Simulation summary

Ir(C₂H₄)* → Ir* + C₂H₄* on the Ir(100) surface by RPBE//rev-vdW-DF2 (remark: this method puts whole depositions too far uphill) => reaction energy (each species adsorbed separately) 0.52 eV